| formula | case | functional | remark | Co-O distance at the transition state (a bond that the reaction forms) [Å] | Co-C distance at the transition state (a bond that the reaction breaks) [Å] | lower bound on the transition state's imaginary frequency [cm-1] |
|---|---|---|---|---|---|---|
| hydroxylated α-Al2O3(0001) with 15.3 bridging OH/nm² | reaction CoCp(CO)2 → Co(C5H5)(CO)* + CO (neutral ligand's displacement), 1.37 nm² supercell | r²SCAN+rVV10 | a structure isn't fully relaxed; its electronic state is in doubt | 2.19 | 2.43 | 132 |